SiH3(NEt2) adsorbed on bare NiSi(010), in the setting Pnma, whose b is the shortest axis, coverage 0.89 per nm², intact by r2SCAN+rVV10 (remark: the thin slab distorts; the surface is metastable, as it has a lower form) → slab deformation energy 0.48 eV, deformation energy of the adsorbate 1.95 eV, interaction energy (E_int) of the distorted fragments, adsorbate and surface -4.77 eV, nonlocal correlation contribution to the adsorption energy (dispersion) -0.64 eV
surface-hydroxylated anatase TiO2(001) (4.7 OH_t/nm²), C atom (in C4H12N, which has no bond to the surface; bonded to 3 H and C) of reacted BuNH2 (turned into C4H12N (with H from the slab, with no bond to the surface)), adsorbed at a surface density of 0.78 × 10¹⁴ per cm² by r2SCAN+rVV10 (remark: the real surface's full reconstruction is left out; other products may be lower) → interatomic distance between bonded C and H atoms 1.09 angstrom, interatomic distance between bonded C atoms 1.52 angstrom, perpendicular height above the outermost heavy atom of the adsorbate-free substrate 2.3 angstrom
Ru(0001) surface with a 1/4 ML p(2×2) oxygen adlayer in hcp hollow sites, Si atom (bonded to 3 H, and to 3 Ru of the surface) of intact adsorbed SiH3, adsorbed at a surface density of 0.99 × 10¹⁴ per cm² by RPBE ΔSCF on r2SCAN+rVV10 geometries (remark: its lab check passed, but had no case like this; at best metastable, as a reacted form is lower) → binding energy E_b of the silicon 2p3/2 level with respect to the Fermi energy after calibration to one experimental line 99.47 eV
gaseous XeF3, name: xenon trifluoride by binary-encounter-Bethe (BEB) theory on Hartree-Fock orbitals with an ωB97M-V threshold (remark: not checked against measurements; its ionization threshold is unsure) → Maxwellian EII rate coefficient at kT_e = 2 eV 3e-17 m³/s, Maxwellian EII rate coefficient at kT_e = 3 eV 4e-16 m³/s, Maxwellian EII rate coefficient at kT_e = 5 eV 4.1e-15 m³/s, Maxwellian EII rate coefficient at kT_e = 10 eV 3e-14 m³/s
Ru_4 on clean Ti-terminated TiN(111), most favorable adsorption geometry found, cluster unreacted with the surface by PBEsol (remark: the same calculation in r2SCAN+rVV10 missed its lab check; includes a change of the slab's own moment; a larger cell may hold a lower, longer shape; the program warned about an electronic state; the slab's magnetism may be an artefact) → binding energy per atom relative to isolated adatoms (positive = bound) -0.01 eV, energy cost of splitting off one atom as an isolated adatom -0.09 eV
low-density amorphous InGaZnO4 (5.24 g/cm³), In atom (bonded to 5 O at 2.09 to 2.15 Å), pristine structure from quench run 7 by r2SCAN with semicore states (remark: such values missed their lab check, which had only other elements; a learned potential made the glass) → quadrupole coupling constant C_Q of ¹¹⁵In -179 MHz
rhenium (P6_3/mmc, hexagonal), CTB on (10-12) by PBEsol on r2SCAN geometries (remark: not checked against measurements) → planar fault energy 715 mJ/m²
O-transfer step from adsorbed CH3O to the Mo(110) surface, CH3O* → CH3* + O* by optB88-vdW//rev-vdW-DF2 (remark: not checked against measurements) → ΔE of reaction with adsorbates at infinite separation -1.44 eV
reaction TaCl3(g) → TaCl2(g) + Cl(g) by r2SCAN-D4//ωB97X-D3(BJ) (remark: not checked against measurements; a ground state's spin is unsure) → ΔE_diss(0 K) 4.91 eV
a-GaZnO (Ga:Zn = 2:1), O atom (bonded to 2 Ga and 1 Zn at 1.81 to 1.96 Å), pristine structure from quench run 1 by LAK on r2SCAN geometries (remark: such values missed their lab check; a learned potential made the glass) → ¹⁷O C_Q 4.85 MHz
the aqueous cleavage of the Ga-As bond of Ga(OH)2(H2O)-AsH2 (a cluster model of GaAs) by H3PO4, 1 further explicit water, etchant at 1 mol/L, a path on which the metal first binds the new group by LC-ωPBE-D3(BJ)/SMD//B3LYP-D4 (remark: this method missed its lab check; a structure keeps a stray imaginary mode; includes the metal's uptake of water; the metal may hold too few waters) → Gibbs free energy of association of the separated reactants into the reactant complex at 25 °C -26.2 kJ/mol
monoclinic gallium oxide, As_O, 4-coordinate O site, mean O–Ga bond length 2.01 Å, spin-only moments 1 μB (charge +4) and 0 μB (charge +3) by HISS (remark: it has rearranged away from the named sites; one charge is never the lowest (negative U); an unsure charge correction; such values missed their lab check) → vertical luminescence energy for conduction-band electron capture, initial defect charge +4 1.39 eV, vertical photoionization energy for electron emission from charge state +3 4.77 eV
a-Si3N4 slab terminated by NH2 (4.3 nm⁻²) and NH (4.3 nm⁻²), reaction Ge2H6 → Ge2H5* + H* (with the H going to the surface's N, opening one of the surface's Si-N bonds), 1.16 nm² surface unit cell by rev-vdW-DF2//r2SCAN+rVV10 (remark: r2SCAN+rVV10 missed its lab check on barriers; its edge-sharing tetrahedra may be unusually reactive; one patch of a glass that a learned potential made; the slab has a lower form) → energy barrier with respect to the adsorbed state 0.72 eV, transition-state level, with the zero of energy at the separated reactants 0.30 eV
SiO2(101) surface (α-cristobalite) bearing 4.9 OH/nm² as single silanols, reaction O-SiMe2(NMe2)* + H2O + H2O → O-SiMe2(OH)* + HNMe2 + H2O (co-reactant's ligand exchange; following O-H* + SiMe2(NMe2)2 → O-SiMe2(NMe2)* + HNMe2; the grafted Si is bonded to one O of the surface), surface cell area 1.63 nm² by rev-vdW-DF2//r2SCAN+rVV10 (remark: not checked against measurements) → co-adsorption energy of both molecules before reaction, negative if bound -0.71 eV, reaction energy ΔE, separated reactants → separated products -0.20 eV, energy of the separated products relative to the separated reactants, at the best site found -0.39 eV, ΔE_rxn from the separated reactants to the adsorbed products, prior to desorption -1.10 eV, total desorption energy of the two gaseous products 0.90 eV
amorphous In-Zn oxide (In:Zn = 1:1), O atom (bonded to 2 In and 1 Zn; 3.55 Å from the defect) at an O vacancy holding one H (charge +1; as H on metal; the missing O was bonded to 3 In and 1 Zn; nearest metals Zn at 2.0 Å, In at 2.2 Å, In at 2.2 Å, In at 2.7 Å and Zn at 3.3 Å) by r2SCAN (remark: not checked against measurements; a learned potential made the glass; without the cell's charged background, about 0.2 eV higher per unit of positive charge; with the core hole its sign may differ) → O 1s XPS binding energy shift (initial-state approximation) referenced to the mean of all O sites in the defect-free film -0.47 eV, initial-state oxygen 1s core-electron binding energy minus that of the same atom without the defect 0.06 eV
titanium disilicide (Fddd, orthorhombic), free-standing [001] nanowire (d = 0.56 nm), a < b < c setting, 15 atoms per wire unit cell, composition Ti5Si10 by r2SCAN (remark: this method missed its lab check on elements' work functions; partly reconstructed from the ideal cut; magnetic here, unlike the bulk, perhaps spuriously; counted from a Fermi level inside its gap) → workfunction ϕ 4.23 eV
YAG (YAG) (Ia-3d, cubic), As_Y by r2SCAN with HSE06 band edges (remark: a charge may not be stable; such peaks were too low in GaN) → photoluminescence peak energy for radiative recombination of a conduction-band electron with the defect in charge state +1 3.38 eV
NbSi2(10-12) slab with one N atom substituted at the Nb site 0.7 Å below its Si-terminated surface, structural relaxation displaces nitrogen from the site by rev-vdW-DF2 (remark: metastable, as a structure with a displaced host atom lies lower) → height h of N above the top atoms of the bare surface -1.09 angstrom, shift of N from its lattice site 1.47 angstrom, r(N–nearest Si) 1.74 angstrom, net charge on nitrogen (Bader partitioning) -2.15 e, largest atomic displacement in the host lattice 0.84 angstrom
gas-phase dissociative electron attachment e⁻ + Si(nBu)F3 → SiF3⁻ + nBu by r2SCAN-D4//ωB97X-D3(BJ) (remark: not checked against measurements) → minimum energy thermochemically required for the reaction at 0 K 1.72 eV
gaseous Mo(NtBu)Me2, name: (tert-butylimido)dimethylmolybdenum by B2GP-PLYP-D3(BJ)//ωB97X-D3(BJ) (remark: the singlet is spin-contaminated, so the true gap may differ much) → ΔE_elec(singlet − triplet) 0.16 eV
Bi4I (C2/m), r2SCAN structure, axes b < c < a by r2SCAN+SOC + Boltzmann transport with a constant relaxation time (remark: the same calculation in r2SCAN missed its lab check on Hall coefficients for a constant mean free path; without dispersion, so weakly bound layers or chains may lie too far apart; the mean Hall coefficient's sign depends on the scattering that is assumed; so anisotropic that a polycrystal's value can lie far from the mean) → ordinary Hall coefficient R_0 in the weak-field limit at 295 K, averaged over directions (negative for electron-like carriers) 18.3 ×10⁻¹⁰ m³/C
the gas-phase dissociation TiCl3(NEtMe)⁻ → TiCl3⁻ + NEtMe by ωB97M-V//ωB97X-D3(BJ) (remark: not checked against measurements) → ΔE_diss(0 K) 3.04 eV
amorphous In-Ga-Zn oxide (In:Ga:Zn = 4:2:3), O atom (bonded to 2 In and 1 Ga; 3.72 Å from the defect) at interstitial H (charge +1; as a hydroxyl; nearest metals Zn at 2.3 Å, In at 2.4 Å, Ga at 2.5 Å, Zn at 2.7 Å and In at 3.0 Å) by LAK on r2SCAN geometries (remark: such values missed their lab check; a learned potential made the glass; includes a lasting rearrangement of the glass) → ¹⁷O C_Q 3.77 MHz
electron-impact ion-pair formation from gas-phase Ru(CO)4(OH2) producing Ru(CO)4⁻ and H2O⁺ by r2SCAN-D4//ωB97X-D3(BJ) (remark: not checked against measurements) → minimum energy thermochemically required for the reaction at 0 K 10.61 eV
the aqueous cleavage of the Si-N bond of Si(OH)3-N(CH3)2 (a cluster model of SiCN) by H3PO4, 3 further explicit waters, etchant at 1 mol/L, associative path by ωB97M-V/C-PCM//B3LYP-D4 (remark: this method missed its lab check; ωB97M-V's Si-N barriers are far below those from measured etch rates) → Gibbs energy of activation at 25 °C taken as the largest increase from the reactants or any preceding minimum 25.8 kJ/mol, per-bond log10 TST rate (rate in s⁻¹) for 1 M etchant at T = 25 °C 8.3
F-transfer step from adsorbed BHF2 to the W(110) surface, BHF2* → BHF* + F* by rev-vdW-DF2 → length of the breaking F-B bond in the transition state 1.97 angstrom, magnitude of the TS imaginary frequency with the slab atoms held fixed 280 cm^-1, transition-state net Bader charge of the adsorbate -0.97 e, ZPE(TS) − ZPE(reactant state) -0.04 eV
gas-phase DEA pathway of MoO2(OH) with MoO2⁻ as the ionic fragment and OH as the neutral fragment by PBE0-D3(BJ)//ωB97X-D3(BJ) (remark: not checked against measurements) → minimum energy thermochemically required for the reaction at 0 K 2.71 eV
a-InZnO (In:Zn = 1:3), In atom (with a share of the trapped electrons; neighbours O at 2.16, 2.20, 2.27, 2.36 and 2.44 Å; nearest metal Zn at 3.07 Å; 1.9 Å from the defect) at an O vacancy (charge 0; the missing O was bonded to 2 In and 1 Zn; nearest metals Zn at 1.6 Å, In at 1.9 Å, In at 2.3 Å, Zn at 2.7 Å and Zn at 3.1 Å) by LAK on r2SCAN geometries (remark: such values missed their lab check, which had only other elements; a learned potential made the glass; it may ionize in a larger cell) → quadrupole coupling constant C_Q of ¹¹⁵In 215 MHz, quadrupolar asymmetry parameter η_Q 0.51
hydrogenated amorphous silicon carbonitride (a-SiCN:H, 39 at.% H, Si36N22C28H54 cell), reaction Si-N + HCl → Si-Cl + H-N of one molecule with one Si-N bond, mean value for 3 representative bonds by r2SCAN on r2SCAN+rVV10 geometries (remark: the same calculation in r2SCAN+rVV10 missed its lab check on reaction energies; the glass is a bond-switching model; many such bonds gave no path) → ΔE_rxn (vs. free molecule + empty glass, negative = favourable) -0.35 eV
encounter complex for gas-phase conversion of AlCl3 and SiH2I2 into AlCl2I and SiH2ClI by ligand exchange, multiplicity = 1 by PW6B95-D3(BJ)//ωB97X-D3(BJ) (remark: not checked against measurements) → enthalpy at 298 K with respect to the infinitely separated reactants -50.2 kJ/mol
solid Os3(C5HF6N2)(CO)10H (C5HF6N2 has SMILES FC(F)(F)c1cc(C(F)(F)F)[n-]n1), molecular crystal, space group P21/c, 4 formula units per primitive cell by rev-vdW-DF2 → average Os–C bond length 1.925 angstrom, average Os–N bond length 2.145 angstrom, mean Os-Os bond length 2.906 Å, mean bridged Os-Os distance 2.928 Å, intermolecular d_min(O···C) 2.99 angstrom, intermolecular d_min(F···C) 3.01 angstrom
wurtzite GaN with Sc on 33.3% of the cation sites, (0001) film at -2% biaxial strain, one quasi-random Ga32Sc16N48 cell, single domain by r2SCAN (remark: the same calculation in r2SCAN+rVV10 missed its lab check) → effective piezoelectric coefficient d33,f of a clamped film along the film normal 3.55 pm/V